The (110) surface plane of orthorhombic intermetallic Rh3Co7 [Amm2] (7.8 Å film) was studied in LDA, where its WF equals 4.58 eV.
Within PBEsol, the (0001) surface plane of rhombohedral intermetallic Mn3Ga4 [R-3m] (6.5 Å film) is found to have a WF of 4.69 eV.
Within HISS, the (110) surface plane of tetragonal cobalt nickel silicide Co3Ni2Si5 [P4/mmm] (3.9 Å film) (remark: doubtful) is found to have a WF of 5.23 eV.
Within PBEsol, a film, in (11-20) orientation, of La2SbSe (about 9 Å thick ({110} on the underlying cubic axes), with Ce for the outermost La) is found to have a WF of 3.22 eV.
The (110) surface plane of cubic barium iridium oxide Ba2IrO6 [Fm-3m] (11.4 Å film) was studied in r2SCAN, where its WF equals 5.35 eV.
A (100) film of WRh2Co (about 8 Å thick ({0001} on the underlying hexagonal axes)) was studied in PBEsol, where its WF equals 5.31 eV.
The (10-10) surface of Mg4Pd2Ag3 [P-3m1] (3.9 Å film) was studied in r2SCAN+D3(BJ)-ATM (remark: doubtful), where its WF equals 3.61 eV.
Within r2SCAN, the (10-10) surface plane of hexagonal intermetallic TaIrCo [P6_3/mmc] (11.0 Å film) is found to have a WF of 3.76 eV.
The (110) surface plane of tetragonal intermetallic Zr3NbCu2 [P4/mmm] (9.3 Å film) was studied in HSE06, where its WF equals 3.83 eV.
The (101) surface of Mg4AlSn [P4/mmm] (3.9 Å film) was studied in MS-B86bl, where its WF equals 3.60 eV.
The (010) surface plane of orthorhombic palladium telluride Pd4Te [Fdd2] (9.9 Å film) was studied in PBEsol, where its WF equals 4.65 eV.
The (001) surface plane of monoclinic intermetallic Fe2Pd5 [C2/c] (10.5 Å film) was studied in HSE06, where its WF equals 4.53 eV.